Simulation summary

Formula  Space group  Theory  Result
CoNi4Rh2Ir  #10  DFT-r2SCAN  elastic constant (C11) 437 GPa; elastic constant (C12) 163 GPa; elastic constant (C13) 132 GPa; elastic constant (C22) 437 GPa; elastic constant (C23) 130 GPa; elastic constant (C33) 436 GPa
Ti2Si3  Fmmm  DFT-r2SCAN  volume 15 Å³/atom